{"formula": "LuTaO4", "sg": "Pnc2", "xc": "r²SCANh", "E_f [eV/atom]": -3.51}
{"formula": "CsV3Sn3Sb2", "sg": "P3m1, no. 156", "xc": "DFT (PBEsol)", "E_f [eV/atom]": -0.20}
{"formula": "Cs2BaEuI6", "sg": "P3, no. 143", "xc": "DFT (PBE)", "E_f [eV/atom]": -1.65}
{"formula": "GdGaAl", "sg": "Imm2, no. 44", "xc": "r2SCAN meta-GGA", "E_f [eV/atom]": -0.62}
{"formula": "LiBC3", "sg": "Cm, no. 8", "xc": "r2SCAN meta-GGA", "E_f [eV/atom]": -0.19}
{"formula": "FeGaRh2O6", "sg": "P-6m2", "xc": "r²SCAN+U", "E_f [eV/atom]": -1.43}
{"formula": "MgHgMoO4", "sg": "F-43m, no. 216", "xc": "r2SCAN meta-GGA", "E_f [eV/atom]": -2.06}
{"formula": "Fe3CrO6", "sg": "R-3, no. 148", "xc": "r²SCAN+U", "E_f [eV/atom]": -1.87}
{"formula": "SrCdSn", "sg": "P63mc, no. 186", "xc": "DFT (PBE)", "E_f [eV/atom]": -0.54}
{"formula": "CaThSi2Se6", "sg": "R3, no. 146", "xc": "rev-vdW-DF2", "E_f [eV/atom]": -1.05}
{"formula": "Li2VO2F", "sg": "P-3m1, no. 164", "xc": "r²SCAN+U", "E_f [eV/atom]": -2.71}
{"formula": "V2NiSb2", "sg": "P-6m2, no. 187", "xc": "r²SCAN+rVV10", "E_f [eV/atom]": -0.22}
{"formula": "Bi2ScO4Cl", "sg": "P4/mmm", "xc": "r²SCAN+rVV10", "E_f [eV/atom]": -2.21}
{"formula": "Ti2Ir6B", "sg": "Fm-3m, no. 225", "xc": "r2SCAN meta-GGA", "E_f [eV/atom]": -0.76}
{"formula": "TiSnF8", "sg": "P2/c, no. 13", "xc": "r²SCAN+rVV10", "E_f [eV/atom]": -3.11}
{"formula": "Rb2Ti2O5", "sg": "C2/m, no. 12", "xc": "r2SCAN meta-GGA", "E_f [eV/atom]": -2.90}
{"formula": "AlO(OH)", "sg": "Pmn21", "xc": "r²SCAN+U", "E_f [eV/atom]": -2.55, "measured": "AlO(OH) (boehmite, Cmcm): formation enthalpy -1000 kJ/mol (298 K)"}
{"formula": "Li2FeO3", "sg": "Fdd2", "xc": "HSE06 hybrid DFT", "E_f [eV/atom]": -1.75}
{"formula": "CoVAsO6", "sg": "P42nm", "xc": "DFT (PBE)", "E_f [eV/atom]": -1.49}
{"formula": "TlRhSnBr6", "sg": "R3", "xc": "vdW-DF-cx", "E_f [eV/atom]": -0.62}
{"formula": "KGeP", "sg": "P-43m, no. 215", "xc": "r2SCAN meta-GGA", "E_f [eV/atom]": -0.26}
{"formula": "MnBr3", "sg": "P-31m", "xc": "r2SCAN meta-GGA", "E_f [eV/atom]": -0.90}
{"formula": "MgVO2(OH)2", "sg": "Cc", "xc": "r²SCAN+D3", "E_f [eV/atom]": -2.18}
{"formula": "TlSbSe2", "sg": "P21/m, no. 11", "xc": "r2SCAN meta-GGA", "E_f [eV/atom]": -0.39}
{"formula": "CdMn2Cl6", "sg": "P-31m", "xc": "r²SCAN+rVV10", "E_f [eV/atom]": -1.58}
{"formula": "Ta5C2S4", "sg": "P3m1", "xc": "DFT (PBE)", "E_f [eV/atom]": -0.87}
{"formula": "Cr3PtN", "sg": "P-4m2", "xc": "r²SCAN+rVV10", "E_f [eV/atom]": -0.53}
{"formula": "Ti3C2O2", "sg": "R-3m, no. 166", "xc": "r²SCAN+rVV10", "E_f [eV/atom]": -1.91}
{"formula": "Ni2Ga", "sg": "Pnma, no. 62", "case": "no spin", "xc": "r2SCAN meta-GGA", "E_f [eV/atom]": -0.33}
{"formula": "TbHO", "sg": "Pnma", "xc": "r2SCAN meta-GGA", "E_f [eV/atom]": -2.51}
{"formula": "BaTi4O9", "sg": "Pmmn", "xc": "r2SCAN meta-GGA", "E_f [eV/atom]": -3.37}
{"formula": "NaLiGeO3", "sg": "Cm, no. 8", "xc": "r2SCAN meta-GGA", "E_f [eV/atom]": -2.00}